Calculations on the gas-phase reaction Y(SiH3)3 → Y(SiH3)2 + SiH3 with a collision-limit estimate on r2SCAN-D4//PBE0-D3(BJ) (remark: not checked against measurements) yield a maximum possible log10 k∞ at 200 °C, k∞ in s⁻¹ of -6.9, a maximum possible log10 k∞ at 300 °C, k∞ in s⁻¹ of -2.6 and a maximum possible log10 k∞ at 400 °C, k∞ in s⁻¹ of 0.3.
Calculations on the gas-phase reaction InF3(py) → InF3 + pyridine (py: pyridine) with a collision-limit estimate on ωB97M-V//PBE0-D3(BJ) (remark: not checked against measurements) yield a maximum possible log10 k∞ at 200 °C, k∞ in s⁻¹ of 0.8, a maximum possible log10 k∞ at 300 °C, k∞ in s⁻¹ of 3.7 and a maximum possible log10 k∞ at 400 °C, k∞ in s⁻¹ of 5.8.
Calculations on the gas-phase reaction HfCpCl3 → HfCl3 + Cp with a collision-limit estimate on r2SCAN-D4//PBE0-D3(BJ) (remark: not checked against measurements) yield a maximum possible log10 k∞ at 200 °C, k∞ in s⁻¹ of -25.7, a maximum possible log10 k∞ at 300 °C, k∞ in s⁻¹ of -17.9 and a maximum possible log10 k∞ at 400 °C, k∞ in s⁻¹ of -12.4.
With a collision-limit estimate on ωB97M-V//PBE0-D3(BJ), we obtain for the gas-phase reaction W(CO)5(PF3) → W(CO)4(PF3) + CO (remark: not checked against measurements) a maximum possible log10 k∞ at 200 °C, k∞ in s⁻¹ of -2.3, a maximum possible log10 k∞ at 300 °C, k∞ in s⁻¹ of 1.3 and a maximum possible log10 k∞ at 400 °C, k∞ in s⁻¹ of 3.8.